First-principles data

gas-phase dissociative electron attachment e⁻ + TiCp(NH2)2 → Ti(NH2)2 + Cp⁻ / PBE0-D3(BJ)//ωB97X-D3(BJ) (remark: not checked against measurements) / minimum energy thermochemically required for the reaction at 0 K: 2.41 eV
dissociative ionization of gaseous W(CF3)Cl5 by electron impact to give WCl5 + CF3⁺ + 2 e⁻ / r2SCAN-D4//ωB97X-D3(BJ) (remark: not checked against measurements) / minimum energy thermochemically required for the reaction at 0 K: 10.12 eV
the gas-phase dissociative ionization e⁻ + ZrCpH → ZrCp⁺ + H + 2 e⁻ / r2SCAN-D4//ωB97X-D3(BJ) (remark: not checked against measurements) / minimum energy thermochemically required for the reaction at 0 K: 8.55 eV
the gas-phase dissociative electron attachment e⁻ + SO2H2 → HSO2 + H⁻ / ωB97M-V//ωB97X-D3(BJ) (remark: not checked against measurements) / minimum energy thermochemically required for the reaction at 0 K: 2.17 eV
the gas-phase dissociative ionization e⁻ + As(SiH3) → As + SiH3⁺ + 2 e⁻ / ωB97M-V//ωB97X-D3(BJ) (remark: not checked against measurements) / minimum energy thermochemically required for the reaction at 0 K: 10.46 eV
gas-phase ion-pair formation e⁻ + P(vinyl)2 → P(vinyl)⁻ (rearranged) + C2H3⁺ + e⁻ / PBE0-D3(BJ)//ωB97X-D3(BJ) (remark: not checked against measurements) / minimum energy thermochemically required for the reaction at 0 K: 11.15 eV
the gas-phase dissociative ionization e⁻ + IrCl(CO)2 → Ir(CO)2 + Cl⁺ + 2 e⁻ / PBE0-D3(BJ)//ωB97X-D3(BJ) (remark: not checked against measurements) / minimum energy thermochemically required for the reaction at 0 K: 16.97 eV
gas-phase electron-impact dissociative ionization SnOI2 + e⁻ → O⁺ + SnI2 + 2e⁻ / r2SCAN-D4//ωB97X-D3(BJ) (remark: not checked against measurements) / minimum energy thermochemically required for the reaction at 0 K: 16.40 eV
the gas-phase dissociative ionization e⁻ + B2Cl4 → BCl2⁺ + BCl2 + 2 e⁻, parent molecule: diboron tetrachloride / r2SCAN-D4//ωB97X-D3(BJ) (remark: not checked against measurements) / minimum energy thermochemically required for the reaction at 0 K: 11.42 eV
the gas-phase dissociative electron attachment e⁻ + MoMeCl4 → MoMeCl3 + Cl⁻ / B2GP-PLYP-D3(BJ)//ωB97X-D3(BJ) (remark: not checked against measurements) / minimum energy thermochemically required for the reaction at 0 K: -1.27 eV
gas-phase dissociative electron attachment e⁻ + ZnEt(iBu) → ZnEt⁻ + iBu / ωB97M-V//ωB97X-D3(BJ) (remark: not checked against measurements) / minimum energy thermochemically required for the reaction at 0 K: 2.17 eV
electron-attachment-induced SiH3 loss from gas-phase Zn(SiH3)2 giving Zn(SiH3)⁻ / CCSD(T)//ωB97X-D3(BJ) (remark: not checked against measurements) / minimum energy thermochemically required for the reaction at 0 K: 1.57 eV
electron-attachment-induced NH2 loss from gas-phase GeCl(NH2)3 giving GeCl(NH2)2⁻ / PBE0-D3(BJ)//ωB97X-D3(BJ) (remark: not checked against measurements) / minimum energy thermochemically required for the reaction at 0 K: 1.25 eV
gas-phase dissociative ionization e⁻ + Ta(CH2Ph)Cl4 → Ta(CH2Ph)Cl3 + Cl⁺ + 2 e⁻ / ωB97M-V//ωB97X-D3(BJ) (remark: not checked against measurements) / minimum energy thermochemically required for the reaction at 0 K: 16.68 eV
gas-phase ion-pair formation e⁻ + GaH2Et → GaHEt⁺ + H⁻ + e⁻ / PBE0-D3(BJ)//ωB97X-D3(BJ) (remark: not checked against measurements) / minimum energy thermochemically required for the reaction at 0 K: 9.00 eV
gas-phase dissociative electron attachment e⁻ + EtSH → CH2SH + CH3⁻, parent molecule: ethanethiol / r2SCAN-D4//ωB97X-D3(BJ) (remark: not checked against measurements) / minimum energy thermochemically required for the reaction at 0 K: 3.30 eV